Simulation summary

crystal & system & method & remark & min. d(Mo–O), adsorbate Mo to surface O [Å] \\
\hline
MoCl$_5$ on a (2×2)-O overlayer at fcc hollows on Ir(111), θ_O = 1/4 ML & coverage 0.98 per nm², intact & vdW-DF2 & at best metastable, as a reacted form is lower in r2SCAN+rVV10; a bond of the surface opens & 1.79 \\